We ran r²SCAN on intermetallic VRu2Ir (#40) and found that its mean atoms-in-molecules (AIM) basin volume for V is 8.8 Å³, its mean atoms-in-molecules (AIM) basin volume for Ru is 14.5 Å³ and its mean atoms-in-molecules (AIM) basin volume for Ir is 16.5 Å³.
When lanthanum magnesium palladium silicide (LaMgPdSi2) (#119) is calculated with r²SCAN, the abs(CQ) for Mg is 2.26 MHz, the highest Mg NQR frequency is 0.678 MHz, the principal component of the electric field gradient at the palladium site is -3.02 ×10²¹ V/m², the palladium electric field gradient (EFG) asymmetry parameter is 0.00, the abs(CQ) for Pd is 48.1 MHz and the highest Pd NQR frequency is 14.4 MHz.
We ran r2SCAN+rVV10 on C6H14I4N2O2Zn (P-1) and found that its dNN(H–O) is 0.97 Å, its dNN(N–H) is 1.03 Å, its dNN(H–C) is 1.08 Å, its C–C nearest-neighbor distance is 1.38 Å, its dNN(H–I) is 2.56 Å and its dNN(Zn–I) is 2.61 Å.
When rubidium calcium uranium telluride (Rb2CaUTe4) (#10) is calculated with r2SCAN+rVV10, the E_f is -1.40 eV per atom.
When Tl2MoBr4Cl2 (#12) is calculated with r2SCAN+U+rVV10, the average electron effective mass is 1.40 m0.
When YAg2GeSe4 (Cm) is calculated with r²SCAN, the ⟨ε2^inter⟩ (800–2500 nm) is 4.6.
We ran r²SCAN on ordered SrAg2Ga1.5Al0.5 (#115) and found that its V/N is 21.8 A^3/atom.
When Ag2USe3 (P21/m) is calculated with r2SCAN+rVV10, the mean atoms-in-molecules (AIM) basin volume for Ag is 20.1 Å³, the mean atoms-in-molecules (AIM) basin volume for U is 20.8 Å³ and the mean atoms-in-molecules (AIM) basin volume for Se is 27.9 Å³.
When intermetallic LaYFe10 (#47) is calculated with r²SCAN, the magnetic moment per atom is 2.05 Bohr magnetons per atom.
We ran r²SCAN on intermetallic SrLa2Mg9 (#166) and found that its plasma energy ħω_p is 3.04 eV, its √⟨v_F²⟩ is 3.52 ×10⁵ m/s, its interconnect figure of merit ρλ is 20.2 ×10⁻¹⁶ Ω m², its minimum plasma frequency is 2.98 eV, its highest plasma frequency ωp in any direction is 3.07 eV and its electrical resistivity times electron mean free path (ρ·λ) for transport along the best axis is 19.8 ×10⁻¹⁶ Ω m².
When barium lanthanum chromium oxide (BaLaCrO4) (#107) is calculated with r2SCAN+U shifted to the HSE06 gap, the long-wavelength index of refraction is 2.11, the high-frequency dielectric constant is 4.46, the 589 nm refractive index is 2.16, the static electronic birefringence is 0.061, the 589 nm birefringence is 0.066 and the Abbe no. is 32.
When L12 LuPt3 (#221) is calculated with r²SCAN, the colour parameter L* is 79, the redness (a*) is -4, the b* is -9 and the CIELAB chroma C* is 10.
When RbBa2NpO5 (Immm) is calculated with r²SCAN, the electron effective mass mn* (density of states) is 24 m0, the 300 K effective density of conduction-band states NC is 3e+21 cm⁻³, the separation between the lowest conduction band and the next one of the same spin is 0.00 eV, the effective mass (holes) is 43 m0, the hole DOS effective mass is 12 m0 and the 300 K effective density of valence-band states NV is 1e+21 cm⁻³.
We ran r2SCAN+U on manganese plutonium oxide (Mn2PuO6) (#58) and found that its E_f is -2.19 eV per atom.
When NaAcBe2H8 (P-3) is calculated with r²SCAN, the principal component of the electric field gradient at the sodium site is -0.97 ×10²¹ V/m², the sodium electric field gradient (EFG) asymmetry parameter is 0.00, the abs(CQ) for Na is 2.44 MHz, the highest Na NQR frequency is 1.22 MHz, the principal component of the electric field gradient at the actinium site is -15.3 ×10²¹ V/m² and the actinium electric field gradient (EFG) asymmetry parameter is 0.00.
When Ti3TaFe8 (R3m) is calculated with r²SCAN, the N(EF) including spin-orbit coupling is 0.62 per eV per atom and the spin-orbit-corrected cohesive energy E_coh is 5.04 eV per atom.